DFT results

[PBEsol ΔSCF on r2SCAN+rVV10 geometries] hydroxylated rutile SnO2(110) (OH_t 4.7 nm⁻², OH_br 4.7 nm⁻²), Zn atom (bonded to 5 O and Sn of the surface) of the adsorbed product of the step O-H* + O-ZnEt* → (O)2Zn* + C2H6 (earlier: ZnEt2 binds at O-H and loses Et as C2H6), coverage = 0.78/nm2 (remark: its lab check passed, but had no case like this; its calibration, in a metal, may not carry over; the product may have lower forms): Zn 2p3/2 binding energy (referenced to the vacuum level of the adsorbate-free surface, calibrated to one measured line) = 1027.57 eV
[PBEsol ΔSCF on r2SCAN+rVV10 geometries] hydroxylated w-ZnO(0001) with a bridging OH coverage of 5.6 nm⁻², surface Zn atom (bonded to 4 O; 1.3 Å below the adsorbate-free surface's top heavy atom) beside the adsorbed product of the step O-Sn(OMe)3* + H2O → O-Sn(OH)(OMe)2* + MeOH (earlier: Sn(OMe)4 monomer binds at O-H and loses OMe as MeOH), coverage = 0.92/nm2 (remark: its lab check passed, but had no case like this; the slab has an unscreened polarization field; the slab's own field lowers the top's lines by roughly 0.2 eV against the substrate's; its calibration, in a metal, may not carry over; the product may have lower forms): Zn 2p3/2 binding energy (referenced to the vacuum level of the adsorbate-free surface, calibrated to one measured line) = 1024.67 eV
[PBEsol ΔSCF on r2SCAN+rVV10 geometries] a-InGaZnO4 with OH coverage of 6.9 nm⁻², surface Zn atom (bonded to 3 O, and to N of the adsorbate; 1.0 Å below the adsorbate-free surface's top heavy atom) beside intact adsorbed (3-dimethylaminopropyl)dimethylindium, coverage = 0.86/nm2 (remark: its lab check passed, but had no case like this; one small patch, and a learned potential made the glass; the surface is metastable, as it has a lower form; partly dissociated, with a bond stretched by over 18%; its calibration, in a metal, may not carry over; a bond of the surface opens): Zn 2p3/2 binding energy (referenced to the vacuum level of the adsorbate-free surface, calibrated to one measured line) = 1025.93 eV